Computed values

InGaZnO₄ in a low-density amorphous state at 5.53 g/cm³, O atom (bonded to 1 Ga and 2 Zn; 3.32 Å from the defect) at an O vacancy holding one H (charge -1; as H on metal; the missing O was bonded to 1 Ga and 2 Zn; nearest metals Ga at 1.8 Å, Zn at 2.1 Å, Zn at 2.6 Å, In at 2.9 Å and Ga at 3.1 Å) by HSE06 on r2SCAN geometries (remark: such values missed their lab check; a learned potential made the glass; the structure isn't a minimum in HSE06; it may ionize in a larger cell; metals trap two of the electrons, and in HSE06 such forms are almost never as stable as charge +1; includes a lasting rearrangement of the glass; the sign means little, as η is near 1) -> electric quadrupole coupling constant C_Q of the O-17 nucleus -5.05 MHz